First-principles data

[transition-state theory on rev-vdW-DF2//r2SCAN+rVV10] clean Cu(111) surface, reaction [C2H3O2]* + AlMe3 → Me* + [C2H3O2]AlMe2* (AlMe3 = trimethylaluminium) at a full inhibitor layer of acetic acid (bound by AcOH → C2H3O2* + ½ H2; 6.7 per nm²), 1.48 nm² supercell, gas pressure 10 Pa (remark: not checked against measurements; from a constrained structure, not a true saddle; the top may be a constrained point on the way into the layer; with estimated vibrations): Arrhenius activation energy of the reaction from the adsorbed state (250 °C) = 0.44 eV, log10 of the rate constant of the reaction from the adsorbed state in s⁻¹ (250 °C) = 7.4, log10 of the reverse rate constant in s⁻¹ (250 °C) = -1.8, log10 of the forward rate per site in s⁻¹, ignoring the reverse reaction (250 °C) = -2.0
[PBE0-D3(BJ)//ωB97X-D3(BJ)] gas-phase dissociative electron attachment e⁻ + HfCl3(OiPr) → HfCl2(OiPr) + Cl⁻ (remark: not checked against measurements): thermochemical threshold energy at 0 K = 1.73 eV
[r2SCAN with a full core hole] low-density a-InGaZnO4 model with ρ = 5.24 g·cm⁻³, O atom (neighbours Ga at 1.80 Å (which has 4 O), Zn at 1.92 Å (4 O), Zn at 1.94 Å (2 O); 2.68 Å from the defect) at an O vacancy (charge 0; the missing O was bonded to 1 Ga and 2 Zn; nearest metals Zn at 1.4 Å, Zn at 1.6 Å, Ga at 1.6 Å, Zn at 3.5 Å and Ga at 3.6 Å), convolved with a 1 eV broadening function, energies calibrated on the observed peak of ZnO (remark: such values missed their lab check; a learned potential made the glass): onset of the O K-edge absorption (where the cross-section reaches 0.25 Mb) = 531.97 eV, centroid of the O K-edge absorption (over 528 to 548 eV) = 538.53 eV, peak energy of the O K-edge absorption (1st of 2 peaks) = 534.1 eV, peak energy of the O K-edge absorption (2nd of 2 peaks) = 536.4 eV
[rev-vdW-DF2] RhO(CH2CHCHCH2)* dissociation into RhO* and CH2CHCHCH2* on Rh(211) (remark: this method missed its lab check): activation barrier from the adsorbed reactant = 0.33 eV
[r2SCAN+rVV10] Si(100)-(2×1), with one NH2 and one H on each dimer, and every NH2 on the same side of the row, etch step (*Si)2(*SiH)Si(NH2) + HF(g) → (*Si)2(*SiH)SiF + NH3(g) (HF replacing NH2), 1.18 nm² cell: zero-point correction to the activation barrier (from the adsorbed state) = 0.04 eV, zero-point correction to the transition-state energy (relative to the separated reactants) = 0.13 eV, zero-point correction to the adsorption energy before reaction = 0.1 eV, zero-point correction to the reaction energy (from the separated reactants to the separated products) = 0.04 eV
[RPBE on rescaled rev-vdW-DF2 geometries] C substituting for one Al atom in the top layer of Al/Co-terminated CoAl(110), structural relaxation displaces carbon from the site (remark: the same calculation in rev-vdW-DF2 missed its lab check on pure metals; a host atom moved far off its site): substitution energy (C taken from gaseous CH4 minus 2 H2, Al returned to solid Al) = 4.21 eV, segregation energy (from the like site 4.1 Å deep, negative if this site is favored) = -0.95 eV
[r2SCAN on r2SCAN+rVV10 geometries] amorphous SiOₓ with x = 1.75 (modelled as Si40O70), one H2O molecule, at one cell's lowest site, centred 2.82 Å from the nearest atom of the undisturbed glass, closest contact H to O 2.11 Å (remark: not checked against measurements; the glass is a bond-switching model): solution energy (from the free gas, negative if bound) = -0.42 eV
[r2SCAN+rVV10] Ge(110) surface with Cl termination, reaction SiCl2(g) + Cl* → SiCl3* (insertion in a surface bond) at a surface Ge atom, 1.36 nm² surface cell (remark: not checked against measurements; includes the strain of a crowded layer): activation barrier (from the adsorbed state) = 0.47 eV, transition-state energy (relative to the separated reactants) = 0.07 eV, reverse barrier = 1.86 eV, overall barrier (largest rise from any state to a later one) = 0.47 eV
[HSE06-D3(BJ)//r2SCAN+rVV10] amorphous SiO2 with 4.1 OH per 100 Å² of surface, reaction [C2H3O2]* + Ru(acac)3 → acac* + [C2H3O2]Ru(acac)2 (Ru(acac)3 = tris(acetylacetonato)ruthenium) at a full inhibitor layer of acetic acid (bound by AcOH + OH* → C2H3O2* + H2O; 3.4 per nm²), 1.45 nm² supercell (remark: not checked against measurements; from a constrained structure, not a true saddle; one patch of a glass that a learned potential made; the slab has a lower form): transition-state energy (relative to the separated reactants) = 1.31 eV
[rev-vdW-DF2] the reaction cyclo[C(CH2CH3)CH2CH2CH2CHCH]* → cyclo[C(CH2CH3)CH2CH2CHCHCH]* + H* on Mo(111) (remark: this method missed its lab check): activation barrier from the adsorbed reactant = 0.23 eV
[r2SCAN ΔSCF on HSE06 geometries] non-crystalline Al2O3 layer over a non-crystalline InGaZn4O7 underlayer, O atom (bonded to 1 H at 0.97 Å and 3 Al at 1.98 to 2.10 Å; bonded to the added H; 1.7 Å into the amorphous Al2O3 from the interface) at an O vacancy with added 2 H (charge +4; 0.1 Å into the amorphous InGaZn4O7 from the interface) in a stack (remark: atoms' shifts narrowly missed their lab check; one small model of the interface; includes a wider rearrangement of the stack; the passivant doesn't stay bonded at the defect): core-level O 1s binding-energy shift (relative to the same atom without the defect) = 3.93 eV
[ωB97M-V//ωB97X-D3(BJ)] gaseous CH3I, name: iodomethane: vertical ionization energy = 9.38 eV, adiabatic ionization energy = 9.31 eV
[CCSD(T)//PBE0-D3(BJ)] gas-phase reaction NHCHCHNH → NHCHCNH + H (remark: not checked against measurements): reaction enthalpy at 298 K = 407.0 kJ/mol
[transition-state theory on HSE06-D3(BJ)//r2SCAN+rVV10] amorphous HfO2 with 6.7 OH per 100 Å² of surface, dichlorobis(cyclopentadienyl)hafnium adsorbed on a full inhibitor layer of (dimethylamino)trimethylsilane (bound by SiMe3(NMe2) + H* → SiC3H9* + C2H7N; 2.5 per nm²), 1.19 nm² supercell (remark: not checked against measurements; one patch of a glass that a learned potential made; with estimated vibrations): Arrhenius activation energy of molecular desorption (250 °C) = 0.84 eV, log10 of the rate constant of molecular desorption in s⁻¹ (150 °C) = 7.6, log10 of the rate constant of molecular desorption in s⁻¹ (250 °C) = 9.6, log10 of the rate constant of molecular desorption in s⁻¹ (350 °C) = 10.8
[HSE06 on r2SCAN geometries] amorphous mixed oxide of indium, gallium and zinc in the atomic proportions 4:1:1, O atom (bonded to 2 In, 1 Ga and 1 Zn; 3.74 Å from the defect) at interstitial H (charge +1; as a hydroxyl; nearest metals In at 2.6 Å, Zn at 2.6 Å, In at 2.7 Å, In at 2.8 Å and Ga at 3.2 Å) (remark: such values missed their lab check; a learned potential made the glass): quadrupole coupling C_Q of ¹⁷O = 2.02 MHz
[transition-state theory on r2SCAN+rVV10] amorphous Y2Si2O7, reaction Si-O + H2O → Si-OH + H-O of one molecule with one Si-O bond, at one 1.62 Å bond picked for a low transition state, with the attacked Si bonded to 4 O, and the leaving O to 1 Si and 2 Y at angles of 94° and 126° to the bond (remark: not checked against measurements; a learned potential made the glass; other bonds change too; may be several orders of magnitude too high; the search is unsure in glasses with a metal; the attacked bond doesn't fully break; no tunnelling or back reaction): log10 of the rate per bond in s⁻¹ (in equilibrium with the gas at 1 bar, 25 °C) = -9.9